{"formula": "Nb3W2Mo", "sg": "P4mm", "case": "(110) surface, 6.8 Å film", "xc": "r2SCAN", "work function [eV]": 4.6}
{"formula": "MgAl2B6(10-10)", "sg": "#191", "case": "18.2 Å slab", "xc": "MS-B86bl", "work function [eV]": 4.9}